[HSE06 hybrid DFT] amorphous InGaZnO4 of low density (5.24 g/cm³), O vacancy (charge +1; the missing O was bonded to 2 Ga and 1 Zn; nearest metals Ga at 1.8 Å, Ga at 1.8 Å, Zn at 2.2 Å, Ga at 3.2 Å and In at 3.4 Å) (remark: not checked against measurements; a learned potential made the glass): energy relative to the mean of the two neighbouring charge states (positive if this form is never stable) = 0.82 eV